Computed values

Compound	System	Functional	Remark	ΔE$_{B}$(O 1s) with respect to the pristine-film O average [eV]
a-InGaZnO$_{4}$ (low density, 5.53 g/cc)	O atom (of a hydroxyl; neighbours Ga at 1.93 Å (which has 4 O), Zn at 2.03 Å (5 O); H at 0.968 Å; 0.97 Å from the defect) at interstitial H (charge -1; as a hydroxyl; nearest metals Ga at 2.4 Å, Zn at 2.5 Å, In at 3.1 Å, Ga at 3.4 Å and Zn at 3.6 Å)	r2SCAN ΔSCF	a learned potential made the glass; metals trap two of the electrons, and in HSE06 such forms are almost never as stable as charge +1; includes a lasting rearrangement of the glass; without the cell's charged background, about 0.2 eV higher per unit of positive charge	2.11